Calculated properties

B1WC run on Ba3ZnP2O (P4/mmm) finished: theoretical smallest direct gap = 1.328 eV
r2SCAN run on SrPd6Bi (Cmmm) (remark: doubtful: it includes the strain energy of another functional's geometry) finished: formation energy per atom = -0.3 eV per atom
r2SCAN run on In5GaAlN7 (R3m), -0.5% uniaxial strain along [0001] finished: strain energy per atom = 0.394 meV atom⁻¹, uniaxial stress (tension positive) = -1.920 GPa
PBEsol run on Cu4GeSb3 (Pm-3m) (remark: doubtful) finished: N(E) within ~0.2 eV of E_F = 0.447 states/eV per atom
optB88-vdW+U run on Zn8SeTe7 (Pmm2), +3.6% shear strain between [100] and [001] (remark: doubtful) finished: optical constant k at λ = 193 nm = 2.451
PBEsol run on Ta2W3 (R-3m) finished: theoretical energy gap = 0.0 eV
r2SCAN run on ordered BaIn2.5Al1.5 (P-4m2), at 2 GPa finished: theoretical energy gap = 0.0 eV
B3LYP run on ordered GeS0.2Te0.8 (Imm2) finished: theoretical smallest direct gap = 1.108 eV
r²SCAN+D3(BJ) run on ZrTe5 (Cmcm), +1.5% uniaxial strain along [001] finished: maximum first-shell bond length around zirconium = 3.000 Å, average Poisson strain = -0.252 %
HSE06+D3 run on HfZr2Se6 (P-31m), P-31m order with 33% unlike pairs finished: atomic volume = 26 Å³ per atom
r2SCAN run on Mg2CdZnTe4 (Pm) finished: formation energy per atom = -0.8 eV per atom
rev-vdW-DF2 run on SbNS2F6 (C2/m), at 2 GPa finished: atomic volume = 15 Å³ per atom
r2SCAN run on La5V2O12 (C2/m), no spin finished: a = 12.77 Å, length of lattice vector b = 5.935 Å, c-axis length = 7.785 Å, volumetric mass density = 5.832 g/cm^3, mean nearest-neighbour distance = 2.137 Å
N12 run on C2N2O (Pbca) finished: reciprocal of the direction-averaged inverse hole effective mass = 2.565 m_0
PBEsol run on Ca2Rh (Pnma) finished: shear sound speed (polycrystalline) = 2.029 km/s, Debye temperature from elastic constants = 234.6 K
PBEsol run on NbCo4Ti5 (P4/mmm), at 3 GPa finished: theoretical energy gap = 0.0 eV